DFT results

r²SCAN gives AgPdSc (space group Cmcm) a volume per atom of 17.5 Å³/atom.

optB88-vdW gives rock-salt RaSe (space group Fm-3m) a volume per atom of 39.6 Å³/atom.

PET-MAD-S 1.6 (machine-learned potential) predicts that KFrI2 (space group R-3m) has a lowest zone-centre optic mode frequency (negative when imaginary) of 32.65 cm^-1.

GGA-PBEsol gives BaPdSiGe2 (space group Fmm2) a volume per atom of 20.4 Å³/atom.

CHGNet 0.3.0 (machine-learned potential) gives ZrTe (zirconium monotelluride) (space group P-6m2) (-0.75% [11-20] uniaxial strain) (remark: doubtful: it relaxed to a cell whose proportions differ from the given one's by over 8%) a lowest zone-centre optic mode frequency (negative when imaginary) of 116.3 cm^-1.

rVV10 predicts that BiTeF (space group P3m1) (-0.8% [11-20] uniaxial strain) (remark: doubtful: it relaxed to a cell whose proportions differ from the given one's by over 8%) has a strain energy of 0.290 meV atom⁻¹ and a uniaxial stress (tension positive) of -0.450 GPa.

PET-MAD-S 1.6+D3(BJ) (machine-learned potential) predicts that ordered In0.2Al0.8N (space group R-3m) (pressurized to 8 GPa) has an orientation-averaged phonon thermal conductivity at 300 K of 20.60 W/mK, a phonon thermal conductivity perpendicular to the c-axis at 300 K of 23.47 W/mK, a lattice contribution to the c-axis thermal conductivity at 300 K of 14.87 W/mK and a Tr(κL)/3 at 300 K with zero isotopic mass variance of 20.62 W/mK.

vdW-DF3-opt2 gives AlAgC4N4 (space group P-43m) a volume per atom of 23.3 Å³/atom.